Calculated properties

formula; functional; result
MoSi2 (C11b) (411) twin boundary; r2SCAN meta-GGA; "shortest Mo-Mo distance 2.72 Å; shortest Mo-Si distance 2.45 Å; shortest Si-Si distance 2.25 Å"
Σ11 (113)[1-10] symmetric tilt grain boundary in bcc Mo; r2SCAN meta-GGA; shortest Mo-Mo distance 2.47 Å
the (30-32) twin boundary in WC-type MoP; r2SCAN meta-GGA; "shortest Mo-Mo distance 2.82 Å; shortest Mo-P distance 2.41 Å; shortest P-P distance 2.59 Å"